Computed values

Calculations on NdWN3 in Pna21 with r²SCANh yield an E_form of -1.14 eV/atom.